First-principles data

r2SCAN gives Sr₆Au₅ [Immm, No. 71] an energy of formation of -0.70 eV/atom.

r2SCAN gives AgNO₃ phase II an energy above hull of 0.0 meV/atom, a cohesive energy of 3.54 eV/atom and a density of 4.44 g/cm³. In experiments on AgNO3 (Pbca), the density is 4.352 g/cm³ (292 K).

r2SCAN predicts that Cu₃Al [I4/mmm, No. 139] has an interband ε2 (3 eV) of 13 and an interband ε2 (5 eV) of 7.1.

r2SCAN predicts that Pt₃AuB [C2/m, No. 12] has a mean Bader basin volume (Pt) of 16.5 Å³, a mean Bader basin volume (Au) of 17.6 Å³ and a mean Bader basin volume (B) of 5.7 Å³.

r2SCAN gives Li₂AgAsS₄ [I4̄2m, No. 121] an energy above hull of 0.0 meV/atom, a cohesive energy of 3.28 eV/atom and a density of 3.24 g/cm³.

HSE06 gives Ba₃(BO₃)Br₃ [P1̄, No. 2] a calculated least direct gap of 5.54 eV and a calculated band gap with spin-orbit coupling of 5.50 eV.

r2SCAN gives Li3Mn2TaS6 [C2/m] an energy of formation of -1.27 eV/atom.

r2SCAN gives Sc₄AlC₂Sb [P6̄m2, No. 187] a bulk modulus of 99 GPa.